Simulation summary

[r2SCAN+U] V₂TiK₃O₈ (C2/m): V–O nearest-neighbor distance = 1.65 angstrom, Ti–O nearest-neighbor distance = 2.04 angstrom, K–O nearest-neighbor distance = 2.57 angstrom
[r²SCAN] Ca3Pt9B2As (P-3m1): Pt–B nearest-neighbor distance = 2.08 angstrom, Pt–As nearest-neighbor distance = 2.51 angstrom, Ca–Pt nearest-neighbor distance = 2.88 angstrom
[r2SCAN+U+rVV10] EuFe2Cl8 (P2/c): Fe–Cl nearest-neighbor distance = 2.21 angstrom, Eu–Cl nearest-neighbor distance = 2.91 angstrom
[r²SCAN] RuMnV₆ (Amm2): V–Mn nearest-neighbor distance = 2.52 angstrom, V–V nearest-neighbor distance = 2.52 angstrom, V–Ru nearest-neighbor distance = 2.54 angstrom
[r²SCAN] AuPd₂Mg (Fm3̄m): Mg–Pd nearest-neighbor distance = 2.75 angstrom, Pd–Au nearest-neighbor distance = 2.75 angstrom
[r2SCAN+rVV10] C18H22Cl4N10O3Re2 (C2/m): C–H nearest-neighbor distance = 1.07 angstrom, C–N nearest-neighbor distance = 1.15 angstrom, Re–O nearest-neighbor distance = 1.70 angstrom, Re–Cl nearest-neighbor distance = 2.41 angstrom
[r²SCAN] Ni₂Y₃La₂ (C2/m): Y–Ni nearest-neighbor distance = 2.76 angstrom, La–Ni nearest-neighbor distance = 2.85 angstrom
[r²SCAN] Au₈Sr₃ (Immm): Au–Au nearest-neighbor distance = 2.69 angstrom, Sr–Au nearest-neighbor distance = 3.28 angstrom